DFT results

Calculations on the reaction MoO2Cl2 → MoOCl2* + O* at a full inhibitor layer of acetic acid (bound by AcOH → C2H3O2* + ½ H2; 7.6 per nm²), less one molecule per cell, on clean Ru(0001) surface (surface cell area 1.57 nm², p = 10 Pa) with transition-state theory on optB88-vdW//r2SCAN+rVV10 (remark: not checked against measurements; an unconfirmed saddle; the adsorbed precursor is ionized, so this holds only at about one per cell; the product can fall back, so it assumes a further step that takes 1 s; with estimated vibrations) yield a log10 of the net rate per site in s⁻¹, ignoring competing reactions (250 °C) of -11.8, a log10 of the net rate per site in s⁻¹, ignoring competing reactions (400 °C) of -12.2 and a log10 of the net rate per site in s⁻¹, ignoring competing reactions (550 °C) of -12.4.
Calculations on the reaction O-H* + MoO2Br2 → O-MoO2Br* + HBr at a full inhibitor layer of (dimethylamino)trimethylsilane (bound by SiMe3(NMe2) + H* → SiC3H9* + C2H7N; 2.8 per nm²), less one molecule per cell, on amorphous SiO2 surface bearing 4.1 OH groups per nm² (surface cell area 1.45 nm², p = 10 Pa) with transition-state theory on rev-vdW-DF2//r2SCAN+rVV10 (remark: not checked against measurements; one patch of a glass that a learned potential made; the slab has a lower form; with estimated vibrations) yield a log10 of the net rate per site in s⁻¹, ignoring competing reactions (250 °C) of -3.9, a log10 of the net rate per site in s⁻¹, ignoring competing reactions (400 °C) of -3.1 and a log10 of the net rate per site in s⁻¹, ignoring competing reactions (550 °C) of -2.6.
With transition-state theory on rev-vdW-DF2//r2SCAN+rVV10, we obtain for the reaction O-H* + HfCl4 → O-HfCl3* + HCl at a full inhibitor layer of (dimethylamino)trimethylsilane (bound by SiMe3(NMe2) + H* → SiC3H9* + C2H7N; 2.0 per nm²), less one molecule per cell, on β-Si3N4(0001) with 6.0 OH and 6.0 NH per nm² (1.50 nm² cell, gas at 10 Pa) (remark: not checked against measurements; from a constrained structure, not a true saddle; the slab has a lower form; with estimated vibrations) a log10 of the net rate per site in s⁻¹, ignoring competing reactions (150 °C) of -4.2, a log10 of the net rate per site in s⁻¹, ignoring competing reactions (250 °C) of -0.9 and a log10 of the net rate per site in s⁻¹, ignoring competing reactions (350 °C) of 0.1.
Calculations on the reaction pyrrole → NC4H4* + H* (by N-H scission) on amorphous HfO2 surface bearing 6.7 OH groups per nm² (surface cell area 1.19 nm², p = 10 Pa) with transition-state theory on HSE06-D3(BJ)//r2SCAN+rVV10 (remark: r2SCAN+rVV10 missed its lab check on sticking probabilities; a higher saddle may lie on the way; an approximate top, which may be no true saddle; one patch of a glass that a learned potential made; the product can fall back, so it assumes a further step that takes 1 s; with estimated vibrations) yield a log10 of the net rate per site in s⁻¹, ignoring competing reactions (150 °C) of -4.2, a log10 of the net rate per site in s⁻¹, ignoring competing reactions (250 °C) of -5.9, a log10 of the net rate per site in s⁻¹, ignoring competing reactions (350 °C) of -7.0 and a log10 of the net rate per site in s⁻¹, ignoring competing reactions (450 °C) of -7.8.
With transition-state theory on r2SCAN+rVV10, we obtain for the reaction HfCl4 → HfCl3* + Cl* at a full inhibitor layer of trimethoxy(phenyl)silane (bound by SiPh(OMe)3 → SiC9H13O3* + ½ H2; 1.3 per nm²), less one molecule per cell, on clean W(110) surface (surface cell area 1.48 nm², p = 10 Pa) (remark: not checked against measurements; the product can fall back, so it assumes a further step that takes 1 s; with estimated vibrations) a log10 of the net rate per site in s⁻¹, ignoring competing reactions (150 °C) of 0.8, a log10 of the net rate per site in s⁻¹, ignoring competing reactions (250 °C) of 0.7 and a log10 of the net rate per site in s⁻¹, ignoring competing reactions (350 °C) of 0.7.
With transition-state theory on rev-vdW-DF2//r2SCAN+rVV10, we obtain for the reaction O-[C4H12NSi]* + WF6 → O-WF5* + [C4H12NSi]F at a full inhibitor layer of bis(dimethylamino)dimethylsilane (bound by SiMe2(NMe2)2 + H* → SiC4H12N* + C2H7N; 1.8 per nm²) on amorphous Al2O3 surface bearing 7.2 OH groups per nm² (surface cell area 1.11 nm², p = 10 Pa) (remark: not checked against measurements; an unconfirmed saddle; one patch of a glass that a learned potential made; the slab has a lower form; with estimated vibrations) a log10 of the net rate per site in s⁻¹, ignoring competing reactions (250 °C) of -11.9, a log10 of the net rate per site in s⁻¹, ignoring competing reactions (400 °C) of -9.3 and a log10 of the net rate per site in s⁻¹, ignoring competing reactions (550 °C) of -7.5.